DFT results

r2SCAN+U predicts that the VBa3O5(101) surface (space group I4/mcm, No. 140) (terminated by half a plane of O over O and Ba) has a γ_avg of 0.64 J/m², an energy of occupied surface states above the valence band maximum of 0.21 eV and a mean tensile surface stress averaged over in-plane directions of 0.1 N/m.

r2SCAN meta-GGA gives the Ga3FeY3Ge2(0001) surface (space group P-62m, No. 189) (terminated by Ga3Ge2 over Y3Fe and, on the other side, terminated by Y3Fe over Ga3Ge2) a γ_avg of 1.77 J/m² and a mean tensile surface stress averaged over in-plane directions of 0.5 N/m.

r2SCAN meta-GGA predicts that the (101) surface of Ta4Fe4Si7 (space group I4/mmm) (ending in Ta2Si2 over 2 Fe and, on the other side, ending in 2 Fe over TaSi3) has a γ_avg of 2.40 J/m² and a mean tensile surface stress averaged over in-plane directions of 1.9 N/m.

r2SCAN meta-GGA predicts that the (0001) surface of Mg2ZnSb2 (space group P3m1) (ending in half a plane of Mg over Sb) has a γ_avg of 0.46 J/m² and a mean tensile surface stress averaged over in-plane directions of -1.3 N/m.

r2SCAN meta-GGA predicts that the Nb7LaO19(10-11) surface (space group P321, No. 150) (terminated by half a plane of O over O, La2NbO, O, 2 O and O and, on the other side, terminated by half a plane of O over O, NbO2, Nb, NbO, O, 2 O, O, Nb2O3 and O) has a γ_avg of 1.03 J/m² and a mean tensile surface stress averaged over in-plane directions of 0.7 N/m.

r2SCAN meta-GGA predicts that the V2Gd2O7(111) surface (space group Fd-3m, No. 227) (terminated by 3 O over GdV3 and, on the other side, terminated by 3 O over O) has a γ_avg of 0.83 J/m² and a mean tensile surface stress averaged over in-plane directions of 2.0 N/m.

r2SCAN meta-GGA predicts that the SnHfBa2O6(100) surface (space group Fm-3m, No. 225) (terminated by HfSnO4 over Ba2O2 and, on the other side, terminated by Ba2O2 over HfSnO4) has a γ_avg of 1.23 J/m², an energy of occupied surface states above the valence band maximum of 0.59 eV, an unoccupied surface-state position below the conduction band edge of 1.66 eV and a mean tensile surface stress averaged over in-plane directions of 2.4 N/m.

r2SCAN meta-GGA gives the C15 Al2Gd(110) surface (terminated by GdAl over Al and, on the other side, terminated by Al over GdAl) a γ_avg of 1.45 J/m² and a mean tensile surface stress averaged over in-plane directions of 0.8 N/m.